Simulation summary

| Formula | Space group | Method | Result |
|---|---|---|---|
| In2IrLa8 | C2/m | r2SCAN | enthalpy of formation -0.45 eV atom⁻¹ |
| I2InRb | R-3m | r²SCAN+rVV10 | conduction-band effective mass 0.46 m_0 |